[r²SCAN] Sr₂Fe₂O₅ (space group Fmmm, orthorhombic): formation energy = -2.36 eV atom⁻¹ [experimental value: Sr2Fe2O5 (Ima2): formation enthalpy = -509.6 kcal/mol (298 K)]
[r²SCAN] monoclinic NbTe2 (space group C2/m): density = 6.96 g/cc, energy relative to competing phases = 7 meV per atom, cohesion energy = 4.19 eV atom⁻¹, Fermi-level density of states = 0.39 per eV per atom [experimental value: density = 7.6 g/cm³]
[r²SCAN] α-cesium perrhenate: high-frequency dielectric constant ε∞ (r2SCAN) = 2.52
[an optimally tuned hybrid (PBE-based, with a spin-orbit correction)] beta-Al2Te3 (space group P21/c): offset of the lowest direct gap above the band gap, calculated with the optimally tuned hybrid = 0.12 eV
[r2SCAN+rVV10] 1T-vanadium disulfide (space group P3̄m1, trigonal) (remark: the magnetic order is undecided): maximum local magnetic moment = 1.05 Bohr magnetons, magnetization = 0.22 T, spin polarization ratio at the Fermi energy (absolute value) = 70 %, E(lowest non-FM order) − E(FM) = 3 meV per magnetic atom
[r2SCANh] Be₁₆Si₁₅CAs₃₂ (space group I4̄, tetragonal): computed VBM–CBM gap = 1.66 eV
[r²SCAN] Ag₂SnTe₃ (space group Cc, monoclinic): B0 = 39 GPa
[HSE] TiTa₃O₆ (space group R3̄, rhombohedral): computed VBM–CBM gap = 1.27 eV
[r²SCAN] KNa2CuO2 (space group I4/mmm): average volume per atom = 16.2 Å³ per atom
[r²SCAN] HfZrSb (space group I4/mmm, tetragonal): B0 = 119 GPa
[r2SCAN, initial state alone] cubic zirconium mononitride, element: Zr: average Zr 3d5/2 binding energy in the initial-state approximation = 179.64 eV, range of initial-state Zr 3d5/2 binding energies across sites = 0.00 eV
[r²SCAN] Gd₁₆Bi₁₅SbO₄₈ (space group R3, rhombohedral) (remark: the magnetic order is undecided): maximum local magnetic moment = 6.85 Bohr magnetons, magnetization = 0.00 T, E(lowest non-FM order) − E(FM) = -3 meV per magnetic atom